- H_Se in free-standing monolayer 1T-PtSe2: HSE (remark: depends on the cell's size; a hybrid suits the metal reservoir poorly; a lower bound, as the guest's own compounds aren't counted; not checked against measurements) formation energy when neutral (Pt-rich, with H from H2 gas) 1.17 eV, formation energy when neutral (Se-rich, with H from H2 gas) 1.95 eV
- Hf_Zr in free-standing monolayer 1T-ZrS2: HSE (remark: a lower bound, as the guest's own compounds aren't counted; not checked against measurements) formation energy when neutral (Zr-rich, with Hf from hcp Hf) -0.02 eV, formation energy when neutral (S-rich, with Hf from hcp Hf) -5.31 eV